{"compound": "the reaction MoO2F2* → MoO2F* + F* on Mo(111)", "method": "harmonic transition-state theory on optB88-vdW//rev-vdW-DF2", "remark": "the same calculation in rev-vdW-DF2 missed its lab check on barriers; no saddle, as the path falls straight to the products", "log10 of the forward rate constant in s⁻¹ (200 °C)": 10.3, "log10 of the forward rate constant in s⁻¹ (300 °C)": 10.8, "log10 of the forward rate constant in s⁻¹ (400 °C)": 11.1, "log10 of the backward rate constant in s⁻¹ (300 °C, per site at unit coverages)": 6.8, "log10 of the reaction probability per collision from the gas (300 °C)": 0.0}
{"compound": "CdS", "space_group": "F-43m", "system": "intrinsic stacking fault on (111)", "method": "PBEsol on r2SCAN geometries", "step in an electron's potential energy across the fault (going towards the cation face) [eV]": 0.066}
{"compound": "monoclinic HfO2", "space_group": "P21/c", "system": "Te-on-O substitution, lowest-energy configuration for each charge state", "method": "hybrid DFT (HSE06)", "remark": "not checked against measurements", "lowest principal value of the elastic dipole (positive if it expands the crystal) (charge 0) [eV]": 6.1, "middle principal value of the elastic dipole (positive if it expands the crystal) (charge 0) [eV]": 19.1, "highest principal value of the elastic dipole (positive if it expands the crystal) (charge 0) [eV]": 41.3}
{"compound": "m-ZrO2(-111) fluorinated to 18.0 F per nm²", "system": "reaction Zr(TMEDA)* + 4 F* → Zr vacancy + ZrF4(TMEDA)(g) (TMEDA = tetramethylethylenediamine) at a top Zr atom (originally bonded to already come out onto the surface, 6.4 Å from its site, and has 6 F), for a reconstructed variant of the surface, lateral cell area 1.33 nm²", "method": "RPBE//r2SCAN+rVV10", "remark": "not checked against measurements; the surface has many rebuilt forms, and lower ones may exist; the surface is metastable, as it has a lower form", "desorption energy of the etch product [eV]": -0.34}
{"compound": "amorphous In-Ga-Zn-O (In:Ga:Zn = 2:1:3)", "system": "In atom (bonded to 5 O; to 4 O without the defect; 2.67 Å from the defect) at interstitial H (charge +1; as a hydroxyl; nearest metals Zn at 2.5 Å, Zn at 2.5 Å, In at 2.7 Å, Zn at 2.7 Å and In at 3.0 Å)", "method": "DFT (r2SCAN)", "remark": "not checked against measurements; a learned potential made the glass; without the cell's charged background, about 0.2 eV higher per unit of positive charge; with the core hole its sign may differ", "initial-state In 1s binding-energy shift (relative to its element's mean in the defect-free film) [eV]": 0.38, "initial-state In 1s binding-energy shift (relative to the same atom without the defect) [eV]": -0.02}
{"compound": "Ga3Nb5", "space_group": "I4/mcm", "system": "at the r2SCAN equilibrium geometry", "method": "DFT-PBEsol", "mean Fermi velocity [×10⁵ m/s]": 3.12}
{"compound": "reaction [La(OH)3(H2O)4] ⇌ [La(OH)4(H2O)]⁻ + 2 H2O + H⁺ in aqueous solution", "method": "ωB97M-V/SMD//B3LYP-D4 with no outer waters and a literature proton hydration energy", "remark": "this method missed its lab check; the method's mean absolute error on like measurements is 4.1 log units", "pKa at 25 °C": 9.1, "standard Gibbs energy of reaction at 25 °C [kJ/mol]": 52.1}
{"compound": "splitting of chemisorbed CH2CHCCH into adsorbed CH2CHCC and a hydrogen adatom on Al-terminated Al3Ta(110)", "method": "rev-vdW-DF2", "remark": "this method missed its lab check", "activation barrier from the adsorbed reactant [eV]": 1.22, "energy of the transition state relative to the gas-phase reactant [eV]": -0.93}
{"compound": "a Si dangling bond (backed by two C and one N) near the interface of nitrided SiO2 on 4H-SiC(11-20)", "system": "0.6 Å into the 4H-SiC from interface 1, total charge 0, reaction: Si-H + HF → Si-F + H2", "method": "HISS + transition-state theory with a kT/h prefactor", "remark": "one path at one site in one model; an end point may not be fully relaxed; not checked against measurements", "log10 of the zero-point-corrected forward rate per second (at 125 °C)": -3.1, "log10 of the zero-point-corrected forward rate per second (at 400 °C)": 3.6}
{"compound": "gas-phase reaction Si(CH3)3(OCH3) + Si(NH2)(OSiH3)3 → Si(CH3)3(NH2) + Si(OCH3)(OSiH3)3", "system": "second reactant: a molecular model of an amino group on oxide; surface modeled: silicon oxynitride", "method": "ωB97X-D3(BJ)", "Si-O distance (reacting bond in the first reactant) [Å]": 1.66, "Si-O Mayer bond order (reacting bond in the first reactant)": 1.12, "Hirshfeld charge on the Si in the first reactant [e]": 0.43, "Si-N distance (reacting bond in the second reactant) [Å]": 1.70, "Si-N Mayer bond order (reacting bond in the second reactant)": 1.31, "Hirshfeld charge on the Si at the reaction site in the second reactant [e]": 0.58}
{"compound": "aqueous cleavage of the Si-O bond of Si(OH)-O at a corner of the cube Si8O12, whose other corners bear H (a cluster model of SiO2) by water", "system": "+3 explicit H2O, pure H2O, associative", "method": "r2SCAN-D4/SMD//B3LYP-D4", "remark": "this method missed its lab check", "Gibbs energy of the reactant complex relative to the separated reactants (25 °C) [kJ/mol]": 8.6, "Gibbs energy of the first transition state relative to the separated reactants (Si-O forms, 25 °C) [kJ/mol]": 58.8, "Gibbs energy of the intermediate relative to the separated reactants (adduct, 25 °C) [kJ/mol]": 55.3, "Gibbs energy of the second transition state relative to the separated reactants (Si-O breaks and 4 H transfers, 25 °C) [kJ/mol]": 86.6, "Gibbs energy of the product complex relative to the separated reactants (25 °C) [kJ/mol]": 9.7}
{"compound": "substitutional Cu on the Si site at the (112)[1-10] symmetric tilt grain boundary of C11b MoSi2", "system": "GB solute coverage = 1.22 atoms nm⁻²", "method": "DFT-PBEsol", "remark": "not checked against measurements", "segregation energy from the same sort of site in bulk MoSi2 (negative if bound) (most stable site) [eV]": -0.63}
{"compound": "SiHI3 adsorbed on Si-terminated C54-TiSi2(111)", "method": "rev-vdW-DF2", "remark": "this method missed its lab check on binding energies; some starts fell apart, so it may be short-lived", "harmonic free energy of adsorption at 10 Pa (200 °C) [eV]": 0.67, "harmonic free energy of adsorption at 10 Pa (300 °C) [eV]": 0.94, "harmonic free energy of adsorption at 10 Pa (400 °C) [eV]": 1.20}
{"compound": "MFM capacitor at V = 0 (film: Pca21 Hf0.5Zr0.5O2 (001), both electrodes: TiN (111) with Ti termination)", "system": "8 cation planes thick, ordered alloy, rock-salt TiN strained to fit the film, abrupt single-domain model, polarization counted from cubic fluorite, with 1/6 O added for each outermost cation at its top interface, at the bottom electrode", "method": "TASK on r2SCAN+rVV10 geometries", "remark": "the same calculation in r2SCAN+rVV10 missed its lab check; sensitive to spin; includes any change in the interface's bonding", "change in the electron barrier on polarization switching (pointing away from the electrode minus toward it) [eV]": 0.46}
{"compound": "amorphous SiO2 at a free-OH density of 1.4 nm⁻²", "system": "reaction Si* + Hacac(g) → Si(acac)* + H* (on O) at a top Si atom (originally bonded to 4 O), surface area of 1.45 nm² per cell", "method": "RPBE//r2SCAN+rVV10", "remark": "not checked against measurements; one patch of a glass that a learned potential made; the site is in a strained three-membered ring; the surface is metastable, as it has a lower form", "reaction energy of the ligand's uptake [eV]": -0.20}
{"compound": "cubic diamond (C)", "system": "B-vacancy complex, charge -1, spin 1, about C3v symmetry, nucleus: C with 4 C at 1.51 to 1.56 Å, 1.51 Å from the atom with the most spin, mean of 3 alike", "method": "DD-PBE0 on HSE06 geometries", "isotropic ¹³C hyperfine coupling a [MHz]": -8.54, "axial ¹³C hyperfine coupling b (A∥ = a + 2b) [MHz]": 0.68, "net spin on the atom (in its Voronoi cell) [electrons]": -0.004}
{"compound": "amorphous InGaZnO4 of low density (4.75 g/cm³)", "system": "hydroxyl's O at interstitial H (charge -1; with two electrons trapped on metals)", "method": "DFT (r2SCAN)", "remark": "such values missed their lab check; a learned potential made the glass; some sites may ionize in a larger cell; some sites include a lasting rearrangement of the glass; most sites are probably less stable than at charge +1", "size of the quadrupole coupling C_Q of ¹⁷O (mean over 32 sites) [MHz]": 6.07, "size of the quadrupole coupling C_Q of ¹⁷O (lowest of 32 sites) [MHz]": 4.14, "size of the quadrupole coupling C_Q of ¹⁷O (highest of 32 sites) [MHz]": 7.80, "scatter (1σ) of the size of the quadrupole coupling C_Q of ¹⁷O (over 32 sites) [MHz]": 0.83, "size of the quadrupole coupling C_Q of ¹⁷O (mean over the 4 sites where it's bonded to 2 In and 1 Zn) [MHz]": 6.36, "size of the quadrupole coupling C_Q of ¹⁷O (mean over the 6 sites where it's bonded to 1 In and 1 Ga) [MHz]": 6.12}
{"compound": "In2O3 in the amorphous phase", "system": "O atom (bonded to 3 In at 2.12 to 2.17 Å), defect-free quenched configuration #3", "method": "LAK on r2SCAN geometries", "remark": "such values missed their lab check; a learned potential made the glass", "quadrupole coupling C_Q of ¹⁷O [MHz]": 3.74}
{"compound": "Ru(0001) surface with a 1/4 ML p(2×2) oxygen adlayer in hcp hollow sites", "system": "C atom (bonded to 3 H and N; one of 2 alike) of intact adsorbed HNMe2, surface coverage 0.99 nm⁻²", "method": "r2SCAN+rVV10", "shortest bond length C-H [Å]": 1.09, "longest bond length C-H [Å]": 1.10, "bond length C-N [Å]": 1.48, "height above the adsorbate-free surface's top heavy atom [Å]": 1.8}
{"compound": "amorphous Si3N4 with 4.3 NH2 and 4.3 NH per nm²", "system": "reaction N-H* + Si2Cl6 → N-Si(SiCl3)Cl2* + HCl, 1.16 nm² cell", "method": "r2SCAN+rVV10", "remark": "one patch of a glass that a learned potential made; the slab has a lower form", "Si-N distance at the transition state (a bond that the reaction forms) [Å]": 1.82, "N-H distance at the transition state (a bond that the reaction breaks) [Å]": 1.28, "Si-Cl distance at the transition state (a bond that the reaction breaks) [Å]": 2.27, "lower bound on the transition state's imaginary frequency [cm-1]": 1022, "zero-point correction to the transition-state energy (relative to the separated reactants) [eV]": -0.02}
{"compound": "otherwise hydrogen-saturated 2×1 silicon (001) surface", "system": "band of the antisymmetric deformation of GeH3 bonded to Ge (2 modes per cell) at the reacting site before the step GeH3* → GeH* + H2(g) (at the two atoms of one dimer (Ge-GeH3 and Ge-H)), in-plane cell area of 2.4 nm²", "method": "DFT-PBEsol", "remark": "not checked against measurements; rough, from few k-points", "infrared intensity (per cell, summed over both in-plane directions) [km/mol]": 130}
{"compound": "aqueous conversion of [Ga(NO3)(OH)(H2O)4]⁺ (octahedral, singlet, ligand bound by 1 O) to [Ga(NO3)(OH)(H2O)3]⁺ (octahedral, singlet, ligand bound by 2 O)", "system": "balanced by liquid water; ligand, in any protonation state: nitrate", "method": "ωB97M-V/SMD//B3LYP-D4 with no outer waters", "remark": "not checked against measurements", "standard Gibbs energy change at 25 °C [kJ/mol]": 1.4}
{"compound": "gas-phase negative-ion formation process MnO + e⁻ → O⁻ + Mn", "method": "CCSD(T)//ωB97X-D3(BJ)", "remark": "not checked against measurements; some of this molecule's thresholds have a large triples correction", "thermochemical threshold energy at 0 K [eV]": 2.31}
{"compound": "amorphous Ga2O3", "system": "O atom (bonded to 3 Ga at 1.87 to 1.98 Å), defect-free, quenched sample 4", "method": "DFT (r2SCAN)", "remark": "such values missed their lab check; a learned potential made the glass", "quadrupole coupling C_Q of ¹⁷O [MHz]": 4.93, "field-gradient asymmetry η": 0.42}
{"compound": "2H-Se2W", "space_group": "P63/mmc", "system": "F-on-Se substitution", "method": "hybrid DFT (HSE06)", "distance from the F atom to its nearest neighbour, W (charge 0) [Å]": 2.15, "displacement of the F atom from the lattice site (charge 0) [Å]": 0.50, "distance from the F atom to its nearest neighbour, W (charge -1) [Å]": 2.18, "displacement of the F atom from the lattice site (charge -1) [Å]": 0.57}
{"compound": "gas-phase dissociation AlMe2(OSiMe3)⁺ → AlMe(OSiMe3)⁺ (rearranged) + CH3", "method": "ωB97M-V//ωB97X-D3(BJ)", "remark": "not checked against measurements", "dissociation energy at 0 K [eV]": 0.71}
{"compound": "W(110) (clean surface)", "system": "reaction HfI4 → HfI3* + I* at a full inhibitor layer of ethanol (bound by EtOH → C2H5O* + ½ H2; 6.7 per nm²), less one molecule per cell,, 1.48 nm² surface unit cell, gas-phase pressure of 10 Pa", "method": "transition-state theory on r2SCAN+rVV10", "remark": "not checked against measurements; a lower path may exist; from a constrained structure, not a true saddle; the inhibitors move aside, over an unknown barrier; the product can fall back, so it assumes a further step that takes 1 s; the reference layer relaxed to a lower form; the top may be a constrained point on the way into the layer; with estimated vibrations", "log10 of the net rate per site in s⁻¹, ignoring competing reactions (150 °C)": -6.1, "log10 of the net rate per site in s⁻¹, ignoring competing reactions (250 °C)": -7.7, "log10 of the net rate per site in s⁻¹, ignoring competing reactions (350 °C)": -8.7}
{"compound": "amorphous In-Ga-Zn-O (In:Ga:Zn = 1:1:4)", "system": "O atom (bonded to 1 Ga and 3 Zn; 3.57 Å from the defect) at an O vacancy (charge +2; the missing O was bonded to 1 Ga and 3 Zn; nearest metals Zn at 1.8 Å, Zn at 2.3 Å, Zn at 2.3 Å, Ga at 2.3 Å and Ga at 3.2 Å)", "method": "DFT (r2SCAN)", "remark": "not checked against measurements; a learned potential made the glass; includes a lasting rearrangement of the glass; without the cell's charged background, about 0.2 eV higher per unit of positive charge; with the core hole its sign may differ", "initial-state O 1s binding-energy shift (relative to its element's mean in the defect-free film) [eV]": 0.55, "initial-state O 1s binding-energy shift (relative to the same atom without the defect) [eV]": -0.10}
{"compound": "a-C:H network whose H atomic fraction is 36% (represented by C96H54)", "system": "one CH4 molecule, most stable site in a single supercell, center 2.32 Å from the nearest unperturbed host atom, shortest guest–host distance d(H–H) = 1.84 Å, static", "method": "r2SCAN+rVV10", "remark": "the glass is a bond-switching model", "harmonic wavenumber of the guest with the glass held still (highest mode) [cm-1]": 3210, "harmonic wavenumber of the guest with the glass held still (2nd highest mode) [cm-1]": 3190, "harmonic wavenumber of the guest with the glass held still (3rd highest mode) [cm-1]": 3150, "harmonic wavenumber of the guest with the glass held still (4th highest mode) [cm-1]": 3040, "harmonic wavenumber of the guest with the glass held still (5th highest mode) [cm-1]": 1550, "harmonic wavenumber of the guest with the glass held still (6th highest mode) [cm-1]": 1550}
{"compound": "bare Rh(111)", "system": "N atom (bonded to 3 Rh of the surface) of reacted NF3 (split into N (on Rh) and 3 × F (on Rh)), coverage 1.01 per nm²", "method": "PBEsol ΔSCF on r2SCAN+rVV10 geometries", "remark": "its lab check passed, but had no case like this; other products may be lower", "core-level N 1s binding energy (from the Fermi level, calibrated to one measured line) [eV]": 397.64}
{"compound": "formation of the AlH2⁺/SH⁻ ion pair in electron collisions with free AlH2(SH) molecules", "method": "ωB97M-V//ωB97X-D3(BJ)", "remark": "not checked against measurements", "thermochemical threshold energy at 0 K [eV]": 8.88}
{"compound": "Ni", "space_group": "Fm-3m", "system": "He trapped at a vacancy, ferromagnetic, He next to 12 Ni, including the vacancy's formation, He taken from He gas", "method": "PBEsol on rescaled RPBE geometries", "remark": "not checked against measurements", "solution energy (without zero-point energy) [eV]": 3.47, "solution energy (with zero-point energy from RPBE) [eV]": 3.55}